Computed values

Crystal & Theory & Remark & Energy of adsorption from the free atom (negative for stable adsorption) [eV] \\
\hline
a single Au adatom on Cu(100) under 1.5% of biaxial tension & PBEsol & the same calculation in r2SCAN+rVV10 missed its lab check on metal adatoms & -3.681 \\